Computed values

initially bare Al(110), after adsorbing 1.1 H per nm², reaction H(g) → H(surface), 0.90 nm² cell | RPBE//r²SCAN+rVV10 (remark: r2SCAN+rVV10 missed its lab check) | mean reaction energy (from zero up to this coverage) -2.15 eV
I-adsorbed Cu(100) (θ = 1.0 I/nm², initially adsorbate-free surface), reaction HI(g) → I(surface) + 1/2 H2(g), periodic surface cell, 1.01 nm² in area | r²SCAN+rVV10 (remark: this method missed its lab check) | mean reaction energy (from zero up to this coverage) -2.21 eV
Si(110):H (one H atop each top-layer Si atom) at an added H coverage of 3.2 per nm², reaction H(g) → H(surface), periodic surface cell, 1.25 nm² in area | RPBE//r²SCAN+rVV10 (remark: r2SCAN+rVV10 missed its lab check on metals; a rebuilt layer, which a real surface needn't reach) | mean reaction energy (from zero up to this coverage) -2.12 eV
hydroxylated monoclinic HfO2(-111) surface bearing 2.3 terminal OH/nm² and 2.3 bridging OH/nm², after 1.5 OH/nm² were substituted by Br, reaction OH(surface) + 1/2 Br2(g) → Br(surface) + 1/2 O2(g) + 1/2 H2(g), periodic surface cell, 1.31 nm² in area | HSE06//r²SCAN+rVV10 (remark: not checked against measurements) | mean reaction energy (from zero up to this coverage) 1.50 eV
reconstructed fluorinated wurtzite ZnO(10-10) surface bearing F, after replacement of 3.0 O atoms per nm² with 2 F each, reaction O(surface) + F2(g) → 2 F(surface) + 1/2 O2(g), periodic surface cell, 1.34 nm² in area | rev-vdW-DF2//r²SCAN+rVV10 (remark: not checked against measurements; a rebuilt layer, which a real surface needn't reach) | mean reaction energy (from zero up to this coverage) -4.17 eV
β-Si3N4(0001) with 6.0 NH2 and 6.0 NH per nm², after replacing 6.0 NH2 per nm² by Br, reaction NH2(surface) + HBr(g) → Br(surface) + NH3(g), periodic surface cell, 1.50 nm² in area | r²SCAN+rVV10 (remark: not checked against measurements) | mean reaction energy (from zero up to this coverage) -0.29 eV | mean reaction energy (from 4.0 per nm² up to this coverage) -0.16 eV
initially bare cubic TaN(100), after adsorbing 10.4 Cl per nm², reaction Cl(g) → Cl(surface), 0.77 nm² cell | r²SCAN+rVV10 (remark: not checked against measurements; a rebuilt layer, which a real surface needn't reach; r2SCAN+rVV10's magnetism here may be an artefact; the slab may be too thin; the starting surface has a lower form) | mean reaction energy (from zero up to this coverage) -3.93 eV
S-adsorbed Mo(110) (θ = 1.2 S/nm², initially adsorbate-free surface), reaction S(g) → S(surface), periodic surface cell, 0.84 nm² in area | rev-vdW-DF2//r²SCAN+rVV10 (remark: r2SCAN+rVV10 missed its lab check) | mean reaction energy (from zero up to this coverage) -6.22 eV